First-principles data

Crystal  Symmetry  System  Method  Remark  ⁷³Ge A-tensor principal component with the smallest absolute value [MHz]  ⁷³Ge principal hyperfine coupling constant of intermediate magnitude [MHz]  Principal component of A(⁷³Ge) with the largest absolute value [MHz]
alpha-quartz GeO2  P3_121  Hf-Hf pair (Hf(Ge)–Hf(Ge)), charge +1, spin 1/2, about C1 symmetry, nucleus: Ge with 4 O at 1.73 to 1.74 Å, 3.36 Å from the atom with the most spin  HSE06 hybrid DFT  a lower, rearranged state exists; the isotropic part lacks core polarization  0.51  0.70  0.73
zincblende Si0.5Ge0.5  -  vacancy-Ga pair (V(Si)–Ga(Si)), an ordered alloy, charge 0, spin 1/2, about C1 symmetry, nucleus: Ge with 2 Si at 2.43 to 2.45 Å and 1 Ga at 2.56 Å, 3.63 Å from the atom with the most spin  HSE06 hybrid DFT  the isotropic part lacks core polarization  -37.8  -38.7  -45.3
Ge-I  -  vacancy-Bi pair (V(Ge)–Bi(Ge)), at the measured lattice, charge 0, spin 1/2, about Cs symmetry, nucleus: Ge with 4 Ge at 2.45 to 2.48 Å, 2.48 Å from the atom with the most spin, mean of 2 alike  HSE06 hybrid DFT  probably depends on the cell's size; sensitive to the k-mesh; rough, as it's sensitive to the k-mesh; the isotropic part lacks core polarization  -3.27  -3.80  -11.8
monoclinic ZrO2  P21/c  Ge on Zr's site next to Nb on Zr's site, charge 0, spin 1/2, about C1 symmetry, nucleus: Ge with 3 O at 1.84 to 1.86 Å, part of the defect and with the most spin  HSE06 hybrid DFT  this charge is never the stable one; the isotropic part lacks core polarization  -1038  -1039  -1085